Calculated properties

r2SCAN+rVV10 run on CaWO4·2H2O (C2/c, no. 15) finished: ΔE_f = -1.93 eV/atom
r²SCAN run on AuFe4Zr (F-43m, no. 216) finished: nearest-neighbour spacing d(Fe–Fe) = 2.45 Å, minimum Fe–Au interatomic distance = 2.89 Å, minimum Zr–Fe interatomic distance = 2.89 Å
r2SCAN+rVV10 run on AlZrBr7 (Pc) finished: E above hull = 34 meV per atom, cohesive energy of the solid = 3.63 eV/atom, crystal density = 3.50 g cm⁻³
r²SCAN run on PtY3 (Pnma, no. 62) finished: g(E_F) = 0.97 per eV per atom
r2SCAN+U run on TaZrCrO6 (P42nm, no. 102) finished: total magnetic moment per atom = 0.00 μB/atom
r2SCAN+rVV10 run on C18H10O3S3 (P-1, no. 2) finished: minimum C–H interatomic distance = 1.08 Å, minimum C–O interatomic distance = 1.22 Å, nearest-neighbour spacing d(C–C) = 1.38 Å, minimum C–S interatomic distance = 1.70 Å
r2SCAN+rVV10 run on C5H8N2O3 (P21, no. 4) finished: elastic constant C46 = 5.9 GPa
r²SCAN run on Au4Y3La (R-3m, no. 166) finished: g(E_F) = 0.52 per eV per atom